DFT results

Task: estimate the r²SCAN molecular dynamics result for one impact of a neutral 15 eV Ar atom on molybdenum (110) with 0.5 monolayer of adsorbed oxygen in threefold hollow sites, forming a (2×1) superstructure (perpendicular incidence, impact site 0.1 Å from the centre of the largest hollow among the top atoms, path missing Mo (0.1 Å below the top) by 1.57 Å and Mo (0.1 Å below the top) by 1.60 Å, slab temperature 0 K, depth origin at the host's highest atom, increasing downward) (remark: one trajectory, not a mean).
Answer: distance from the projectile to its nearest atom (at 57.1 fs) 2.11 Å, distance from the projectile to its nearest atom (at 78.1 fs) 2.68 Å, distance from the projectile to its nearest atom (at 96.1 fs) 2.96 Å, distance from the projectile to its nearest atom (at 111.1 fs) 3.22 Å, distance from the projectile to its nearest atom (at 126.1 fs) 3.56 Å and distance from the projectile to its nearest atom (at 141.1 fs) 3.97 Å

Q: What does r²SCAN molecular dynamics give for one impact of a neutral 15 eV Ar atom on p(2×2)-reconstructed Si(100) (initially bare, buckled dimers) after an uptake of 10.2 Cl atoms nm⁻² (incident normally, aim point 0.1 Å from the uppermost atom, Cl, path passing Cl 1.0 Å above the top at 0.10 Å and Si at the top at 1.68 Å, slab at 0 K, depth is distance below the host's highest atom, negative above it) (remark: one trajectory, not a mean)?
A: The distance from the projectile to its nearest atom (at 1.3 fs) is 3.69 Å, the distance from the projectile to its nearest atom (at 8.9 fs) is 3.04 Å, the distance from the projectile to its nearest atom (at 16.7 fs) is 2.41 Å, the distance from the projectile to its nearest atom (at 25.3 fs) is 1.89 Å, the distance from the projectile to its nearest atom (at 27.5 fs) is 1.84 Å and the distance from the projectile to its nearest atom (at 66.9 fs) is 3.42 Å.